According to r²SCAN, the calcium gallium tin nitride Ca2GaSnN3 in No. 2 has a net magnetic moment μ of 0.00 Bohr magnetons per atom.
At the r²SCAN level, the tungsten molybdenum nitride W2MoN5 in No. 194 (remark: the magnetic order is undecided) shows a net magnetic moment μ of 0.00 Bohr magnetons per atom.
At the r²SCAN level, the copper scandium oxide Cu3ScO3 in No. 17 shows a net magnetic moment μ of 0.00 Bohr magnetons per atom.
According to r2SCAN+U+rVV10, CaMnGeO4 in Pnma has a net magnetic moment μ of 0.00 Bohr magnetons per atom.
According to r²SCAN, ZrFeRu2B4 in P-6m2 (remark: the magnetic order is undecided) has a net magnetic moment μ of 0.60 Bohr magnetons per atom.
According to r²SCAN, BAsO3Se in No. 4 has a net magnetic moment μ of 0.00 Bohr magnetons per atom.
At the r²SCAN level, the strontium yttrium tin antimonide SrYSnSb3 in No. 166 shows a net magnetic moment μ of 0.00 Bohr magnetons per atom.
According to r²SCAN, TiCo2Pt intermetallic in No. 123 has a net magnetic moment μ of 0.46 Bohr magnetons per atom.
According to r²SCAN, Ca2NiAg intermetallic in No. 12 has a net magnetic moment μ of 0.00 Bohr magnetons per atom.
According to optB86b-vdW, BiCl (bismuth monochloride) in No. 164 has a net magnetic moment μ of 0.00 Bohr magnetons per atom.
At the r²SCAN level, the manganese titanium nitride Mn2Ti3N5 in No. 123 shows a net magnetic moment μ of 0.00 Bohr magnetons per atom.
According to r2SCAN+U, the nickel cobalt molybdenum oxide Ni2CoMoO6 in No. 65 has a net magnetic moment μ of 0.00 Bohr magnetons per atom.
At the r²SCAN level, YFe in R-3m shows a net magnetic moment μ of 0.83 Bohr magnetons per atom.
According to r2SCAN+U, the barium lanthanum vanadium oxide BaLaV2O6 in No. 129 has a net magnetic moment μ of 0.00 Bohr magnetons per atom.
According to r²SCAN, the silver hafnium oxide Ag2HfO3 in No. 173 has a net magnetic moment μ of 0.00 Bohr magnetons per atom.
According to r²SCAN, BaV4Sb12 in Im-3 has a net magnetic moment μ of 0.00 Bohr magnetons per atom.